rev-vdW-DF2 predicts that tetragonal PtS (space group P4<sub>2</sub>/mmc, no. 131) has an a-axis lattice constant of 3.498 Å and a unit-cell parameter c of 6.139 Å. Experimentally, PtS (P42/mmc) has a = 3.47, c = 6.11 Å (cooperite, tetragonal). DFT (PBE) predicts that rhombohedral ScCl<sub>3</sub> (space group R-3, no. 148) has an a-axis lattice constant of 6.488 Å and a unit-cell parameter c of 20.394 Å. Experimentally, ScCl3 (R-3) has a = 6.38, c = 17.79 Å (hexagonal).